Computed values

* Al2InGaO6 in R3, at 2 GPa: MACE-MPA-0+D3(BJ) (machine-learned potential) average volume per atom 9.8 Å³/atom